Calculated properties

DFT (r2SCAN) run on Ga6N2P3As (space group P3m1), Se substituting for As, 1 in 4 (remark: doubtful: the moment doesn't fit the electron count, so bands are partly filled on this k-mesh) finished: net spin moment of the cell = 0.556 μB, largest spin moment on one atom = 0.040 μB
DFT-LDA run on Fe2PtAl3 (101) (space group #123), 11.0 Å film finished: density of states within about 0.2 eV of the Fermi level = 0.774 states/eV per atom, spin polarisation near the Fermi level = -27.33 %, largest spin moment on one atom = 2.689 μB
r2SCAN+D3(BJ) run on FrNa2AsS4 (100) (space group #121), 3.6 Å film finished: surface energy = 0.37 J/m²
r2SCAN+D3(BJ) run on BaMg2PtAu (space group I4mm), (100) surface, 8.7 Å film finished: surface energy = 1.05 J/m²
hybrid DFT (HSE06) run on bridgmanite (MgSiO3), Cr dopant on a Mg site, 1 in 8 (remark: doubtful: it includes the strain energy of another functional's geometry) finished: substitution energy = 2.89 eV
DFT (r2SCAN) run on Y6Cu2Zn3Ag (space group I4mm) finished: density = 6.007 g/cm³, mean distance to the nearest neighbour = 3.042 Å, mean distance from Zn to its 8 nearest neighbours = 3.087 Å, mean distance from Ag to its 8 nearest neighbours = 3.110 Å
r2SCAN+rVV10 run on rock salt PbS, Ge dopant on a S site, 1 in 16 (remark: doubtful: the moment doesn't fit the electron count, so bands are partly filled on this k-mesh) finished: net spin moment of the cell = 1.016 μB, largest spin moment on one atom = 0.325 μB
vdW-DF-cx run on Cs2AgPbCl6 (space group I4/m), Te substituting for Cl (site 1 of 2), 1 in 18 finished: density of states within about 0.4 eV of the Fermi level = 0.302 states/eV per atom
r2SCAN+rVV10 run on Cr3NAs (space group #140) finished: magnetic moment = 0.71 μB per atom
DFT (PBEsol) run on Sc2Co3Si (space group P63/mmc) finished: density of states within about 0.4 eV of the Fermi level = 0.948 states/eV per atom
DFT (r2SCAN) run on ThP2S6 (101) (space group #84), 11.3 Å film finished: mean distance to the nearest neighbour = 2.103 Å, distance between the film's outermost nuclei = 10.34 Å, shortest distance between two atoms = 1.917 Å
HISS run on Ruddlesden-Popper Ba2ZrO4 (space group #139), Pd dopant on a Zr site, 1 in 5 finished: calculated widest gap near the Fermi level = 4.603 eV, calculated gap between filled and empty levels = 4.603 eV
hybrid DFT (HSE06) run on Rh4Ni3Ge (100) (space group #139), 3.8 Å film finished: magnetic moment = 0.79 μB per atom
DFT (r2SCAN) run on MgSc3Pd12 (space group #123), neutral vacant Pd site (site 4 of 5), 32-atom cell finished: density of states within about 0.4 eV of the Fermi level = 0.666 states/eV per atom
r2SCAN+D3(BJ) run on TiPd5Sb (space group P4/mmm), neutral Ti vacancy, 28-atom cell, from the pure elements (remark: doubtful: it includes the strain energy of another functional's geometry) finished: formation energy = 2.67 eV
rVV10 run on TaMo3Se6Te2 (space group #187), In dopant on a Mo site (site 2 of 2), 11.1% In finished: density of states within about 0.4 eV of the Fermi level = 0.468 states/eV per atom